Calculated properties

r2SCAN meta-GGA run on AuCu2Pt (Pmmm) finished: bulk modulus B_0 = 183 GPa
r2SCAN+rVV10 run on Bi4La8SbTe3 (R-3m) finished: shortest La–Sb bond length = 3.25 angstrom, shortest La–Bi bond length = 3.26 angstrom, shortest La–Te bond length = 3.29 angstrom
HSE06 hybrid DFT run on InPd4La2As3 (P-4m2) finished: theoretical energy band gap = 0.00 eV
r2SCAN+rVV10 shifted to the HSE06 gap run on In2P2S6 (Pc) finished: theoretical E_onset − E_g = 0.17 eV, direct-transition absorption onset at α = 10 × 10⁴ cm⁻¹ = 2.87 eV, direct contribution to the absorption coefficient at 589 nm = 8.8 per μm, limiting efficiency of a 0.5-micrometre-thick solar cell based on the direct absorption spectrum = 27.6 %